{"compound": "the gas-phase reaction V(NEtMe)4 + HF → VF(NEtMe)3 + HNEtMe", "method": "ωB97M-V//PBE0-D3(BJ)", "remark": "not checked against measurements; the reactants first form a complex; the barrier from the reactants' complex may be much higher", "enthalpy of activation, ΔH‡, at T = 298 K for a single step, with separated reactants as the zero of enthalpy [kJ mol⁻¹]": -34.1, "single-step activation free energy from separated reactants at 298 K and 1 bar [kJ mol⁻¹]": 16, "single-step activation free energy from separated reactants at 500 K and 1 bar [kJ mol⁻¹]": 50, "single-step activation free energy from separated reactants at 700 K and 1 bar [kJ mol⁻¹]": 83}